Computed values

1. CdMg2Te3 (Cc): PBEsol mean electronic relative permittivity 6.430, long-wavelength refractive index (mean over directions) 2.536
2. Ti2Fe (Cmcm): PBEsol density of states within about 0.2 eV of the Fermi level 0.767 states/eV per atom
3. orthorhombic MoWTi2S2Se6 (Pmm2): r2SCAN+D3(BJ) density of states within about 0.4 eV of the Fermi level 0.483 states/eV per atom, highest zone-centre vibration of the computed cell 386.9 cm⁻¹, energy of mixing from W3MoS2Se6 and Ti3MoS2Se6 in the Pmm2 structure 41.55 meV/atom
4. cubic GaAg3 (Pm-3m): r2SCAN formation energy 0.03 eV per atom
5. CdHg3ZnS5 (R3m), at 1.5 GPa: BEEF-vdW (remark: doubtful: the gap is so narrow that the bands may be crossed or inverted) calculated smallest direct gap 0.088 eV
6. cubic Ir4YCa (F-43m): WC density of states within about 0.4 eV of the Fermi level 0.799 states/eV per atom
7. rhombohedral Zn3Cd4S5Te2 (R3m), +1% equibiaxial strain in (0001), other strain components zero: r2SCAN+rVV10 energy relative to the unstrained cell 1.910 meV/atom, mean in-plane stress, positive in tension 1.208 GPa
8. monoclinic Ti2GeSi3 (Cm): HSE06 density of states within about 0.2 eV of the Fermi level 0.343 states/eV per atom
9. tetragonal RuIr5Mn2V4 (I4/mmm): PBEsol density of states within about 0.4 eV of the Fermi level 1.252 states/eV per atom, spin polarisation near the Fermi level -19.39 %, highest zone-centre vibration of the computed cell 250.8 cm⁻¹, largest spin moment on one atom 3.427 μB
10. monoclinic InAlZn4Sr2Si2 (C2): MACE-MPA-0 (machine-learned potential) transverse speed of sound in a polycrystal 2.604 km/s, elastic Debye temperature 312.1 K
11. tetragonal Fe2CaSi2N (I4/mmm): HSE06 (remark: without LO-TO splitting) highest zone-center phonon 991 cm⁻¹
12. orthorhombic Al2Na2PoTe3 (Fmm2): PBEsol volume 28.5 Å³ per atom
13. tetragonal GaKTe2 (I4/mcm): PBEsol lowest optical phonon at the zone centre (negative if imaginary) 56.24 cm⁻¹
14. ScHfP2 (C2/m): HSE06 calculated band gap 0.00 eV
15. rhombohedral PbZrCa2O6 (R3): r2SCAN bulk modulus 141 GPa
16. orthorhombic VZnCaO4 (Imma): r2SCAN formation energy -2.45 eV per atom
17. tetragonal InCuBaSi2 (I-4m2), lattice fixed to that of BaCuAlSi2: LAK density of states within about 0.2 eV of the Fermi level 0.169 states/eV per atom
18. orthorhombic Ni2Te (Cmcm), +1.5% equibiaxial strain in (010), other strain components zero: rVV10 lowest optical phonon at the zone centre (negative if imaginary) 70.58 cm⁻¹
19. hexagonal Ga4ZnSr (P6/mmm): r2SCAN+SOC formation energy -0.26 eV per atom
20. NaLi2F3 (Immm): PBEsol shear modulus (Hill average) 27.89 GPa, Young's modulus (Hill average) 71.61 GPa, Poisson's ratio (Hill average) 0.284, longitudinal speed of sound in a polycrystal 5.950 km/s, transverse speed of sound in a polycrystal 3.268 km/s
21. orthorhombic TiBa2OS3 (Immm): DD-PBE0 calculated smallest direct gap 1.702 eV
22. tetragonal BiAgOTe (P4/nmm), +1.5% shear deformation between [001] and [110]: HSE06 calculated band gap 0.59 eV
23. tetragonal MgAg5Ca (I-4m2): LDA formation energy -0.24 eV per atom
24. rhombohedral InCa2KCl6 (R3): r2SCAN volume 29.8 Å³ per atom